DFT results

Calculations on the (1-31) surface plane of CoTa8Ti7C16 (P-1) (no spin) with r²SCAN yield a surface energy σ of 1.65 J/m2.
Calculations on Ag4Sb2O5 (Pnna) with HSE06 yield a net spin moment of 0.00 μB per atom.
Calculations on TaHfSe (P4/nmm) with rVV10 yield a theoretical density of 11.66 g/cm³, an energy relative to competing phases of 7 meV atom⁻¹ and a DOS(EF) of 0.74 per eV per atom.
Calculations on CaI2 (calcium diiodide) (P-3m1) with r2SCAN+rVV10 yield an average volume per atom of 40.4 Å³ per atom.
Calculations on the (110) surface plane of Heusler SnTiNi2 with r²SCAN yield a r2SCAN E_ads(NH3, molecular) of -1.27 eV.
Calculations on a dilute Ga solute in Co2AlSi2 (P-3m1) with r²SCAN yield an E_sol(Ga) of 0.30 eV, an enthalpy of solution of Ga at saturation of 0.30 eV and a change in supercell volume due to one Ga atom of 0.5 Å3.
With HSE06, we obtain for CuCrO4 (cupric chromate) (Cmcm) a computed energy band gap of 3.12 eV.
Calculations on Na6MgTi3Si2O24P4 (P1) with r2SCAN+rVV10 yield a net spin moment of 0.00 μB per atom.
Calculations on the (10-1) surface plane of RhSrSi2 (P21/m) with r²SCAN yield a surface energy σ of 1.09 J/m2.
With HSE06, we obtain for ZnBe7Si8As4P12 (P1) a computed energy gap including spin-orbit interaction of 1.62 eV, a theoretical density of 3.05 g/cm³ and an energy relative to competing phases of 16 meV atom⁻¹.
Calculations on the (110) surface plane of Tc2ScPa (Fm-3m) with r2SCAN+rVV10 yield a work function Φ of 3.97 eV.
Calculations on the neutral point defect V_Cd in ordered Mg0.75Cd0.25Te (P-43m) (Cd-rich) with r2SCAN+rVV10 yield a defect formation energy of 3.47 eV.
Calculations on MgCu2SiTeSe3 (Cm) with r²SCAN yield a theoretical density of 4.86 g/cm³, an energy relative to competing phases of 47 meV atom⁻¹ and an atomisation energy per atom of 3.56 eV atom⁻¹.
With PBEsol, we obtain for the (10-14) surface of HfTiC2 (R-3m) a surface energy σ of 1.88 J/m2.
Calculations on alpha-manganese(II) molybdate (element: O) with r2SCAN+U yield an O vacancy formation energy E_vac at the surface of 4.48 eV.
When As2O5 (amorphous) is measured, the density is 4.32 g/cm³ (298 K). With HSE06, we obtain for As2O5 (arsenic anhydride) (P41212) a computed Eg^dir of 3.72 eV, a computed energy gap including spin-orbit interaction of 3.73 eV, a theoretical density of 4.45 g/cm³ and an energy relative to competing phases of -130 meV atom⁻¹.